formula, space group, case, measured, method, result
Ni3BeSi4, R-3m, -, -, DFT-r2SCAN, electrical resistivity at 300 K 8.3 micro-ohm cm
B4O3N2, "P1, triclinic", -, -, r²SCAN+rVV10, formation enthalpy -2.01 eV/atom
ScTa4C4, "I4/m, tetragonal", -, -, r²SCAN with the coupling to phonons, electronic specific heat coefficient γ calculated with r2SCAN 4.24 mJ/(mol K²)
LiBr, "P63/mmc, hexagonal", -, "LiBr (NaCl structure, Fm-3m): band gap = 7.6 eV", DFT-HSE06, calculated band gap E_g 6.18 eV
TaW2Si6, "C222, orthorhombic", -, -, "r²SCAN, with independent particles", film extinction coefficient at 365 nm 2.34; index of refraction of the film at 365 nm 3.97
Sb2S3, "R-3m, rhombohedral", -, "Sb2S3 (Pnma): smallest direct gap = 1.72 eV (single crystal, direct, optical absorption)", DFT-HSE06, calculated minimum vertical gap between the valence and conduction bands 0.78 eV
ordered Ga0.75Al1.25O3, "P1, triclinic", temperature: 300, -, Boltzmann equation in r²SCAN, "average κ_L at 300 K (BTE, r2SCAN) 20.51 W m-1 K-1; r2SCAN phonon thermal conductivity κ_ph in the direction of poorest heat conduction at 300 K 16.5 W m-1 K-1; r2SCAN Boltzmann-transport lattice thermal conductivity anisotropy (highest/lowest direction) at 300 K 1.44; mean relative phonon linewidth at 300 K (BTE, r2SCAN) 0.89 %; ratio of coherence conductivity κ_c to total lattice thermal conductivity κ_L at 300 K (BTE with the r2SCAN functional) 2.56 %"
CuNi3O4, "Cmmm, orthorhombic", -, -, r²SCAN+U, G 90 GPa; Young's modulus (Y) 235 GPa
trirutile ZnTa2O6, -, -, "ZnTa2O6 (Pbcn): static permittivity = 38 (ceramic, at microwave frequency)", r²SCANh, static relative permittivity 37.8
4H-AlN, "P63mc, hexagonal", -, "AlN (wurtzite, P63mc): thermal conductivity = 2.85 W/(cm K) (300 K, highest measured value), thermal conductivity = 2.5 W/(cm K) (single crystal, 300 K)", DFT-HSE06, "HSE06 lattice thermal conductivity in the a direction at 300 K from the phonon BTE 258.24 W m-1 K-1; κ_lat along the b axis at 300 K from the phonon Boltzmann equation in HSE06 258.24 W m-1 K-1; component of the lattice thermal conductivity tensor along c at 300 K (DFT-HSE06, BTE) 200.88 W m-1 K-1; phonon mean free path at 50% cumulative lattice thermal conductivity at 300 K (BTE, HSE06) 181.7 nm; direction-averaged LTC in the isotopically pure limit at 300 K (phonon BTE at the HSE06 level) 239.48 W m-1 K-1; 4-phonon scattering normalised by total scattering for heat-transporting modes at 300 K (phonon Boltzmann equation, HSE06 hybrid DFT) 1.8 %"
Si5C2N4, "P63cm, hexagonal", "temperature: 300, grain: 20", -, Boltzmann equation in the hybrid HSE06, "direction-averaged lattice thermal conductivity κ_lat at 300 K from the HSE06 phonon BTE 183.38 W m-1 K-1; lowest principal lattice thermal conductivity (LTC) at 300 K from an HSE06 phonon BTE calculation 174.00 W m-1 K-1; max-to-min anisotropy ratio of the phonon thermal conductivity at 300 K from HSE06 BTE calculations 1.16; mean relative phonon linewidth at 300 K (BTE, HSE06) 0.17 %; HSE06 BTE fraction of phonon thermal conductivity arising from intermode tunneling at 300 K 0.16 %; average lattice thermal conductivity at 300 K for a grain size of 20 nm (HSE06) 15.9 W m-1 K-1"
PtHf2Se2, "I4/mmm, tetragonal", -, -, r²SCAN+rVV10, net spin moment 0.00 μB per atom